CsIH6 (R-3m) / DFT-HSE06 / theoretical band gap: 1.36 eV
CoGeNiSi (Pm), -1% (001) biaxial strain / DFT-PBEsol / theoretical band gap: 0.00 eV
B₄Ni₂Ta (Immm), at a pressure of 3 GPa / DFT-PBEsol / theoretical band gap: 0.00 eV
AlBi₂LaO₆ (P4/mmm) / r²SCAN+rVV10 / theoretical band gap: 0.00 eV